Simulation summary

rev-vdW-DF2 gives the dissociation of adsorbed HCHO into adsorbed CH2 and O on CH2CHCH2-precovered Rh(111) (3.0 CH2CHCH2 per nm²) (in-plane cell area 1.01 nm²) a C-O distance in the transition state (breaking bond) of 2.13 Å, a magnitude of the transition state's imaginary frequency (rigid slab) of 376 cm-1, a net Bader charge on the adsorbate in the transition state of -0.76 e and a zero-point correction to the forward barrier of -0.08 eV. rev-vdW-DF2 predicts that CO2* ⟶ CO* + O* on a 3.0 nm⁻² CO-precovered, Si-terminated Mo3Si(110) surface (in-plane cell area 1.35 nm²) has a C-O distance in the transition state (breaking bond) of 1.58 Å, a magnitude of the transition state's imaginary frequency (rigid slab) of 178 cm-1, a net Bader charge on the adsorbate in the transition state of -1.29 e and a zero-point correction to the forward barrier of -0.05 eV. rev-vdW-DF2 predicts that HCHO* → CH2* + O* on Ir(111) at a MeCp precoverage of 1.9 nm⁻² (in-plane cell area 1.61 nm²) has a C-O distance in the transition state (breaking bond) of 2.18 Å, a magnitude of the transition state's imaginary frequency (rigid slab) of 344 cm-1, a net Bader charge on the adsorbate in the transition state of -0.80 e and a zero-point correction to the forward barrier of -0.06 eV.